DFT results

Calculations on the reaction CCHCCHCHO* + O* → CCHCCHCO* + OH* on Ru(0001) with harmonic transition-state theory on optB88-vdW//rev-vdW-DF2 (remark: the same calculation in rev-vdW-DF2 missed its lab check on barriers) yield a log10 of the forward rate constant in s⁻¹ (200 °C, per site at unit coverages) of -3.4, a log10 of the forward rate constant in s⁻¹ (300 °C, per site at unit coverages) of -0.5, a log10 of the forward rate constant in s⁻¹ (400 °C, per site at unit coverages) of 1.5 and a log10 of the backward rate constant in s⁻¹ (300 °C, per site at unit coverages) of 2.6.
With harmonic transition-state theory on RPBE//rev-vdW-DF2, we obtain for the reaction MoO2(acac)* → MoO2* + acac* on Mo(111) (acac: acetylacetonate) (remark: an earlier saddle may be higher; no saddle, and the path may rise further) a log10 of the forward rate constant in s⁻¹ (200 °C) of 8.6, a log10 of the forward rate constant in s⁻¹ (300 °C) of 9.4, a log10 of the forward rate constant in s⁻¹ (400 °C) of 10.0 and a log10 of the backward rate constant in s⁻¹ (300 °C, per site at unit coverages) of 3.0.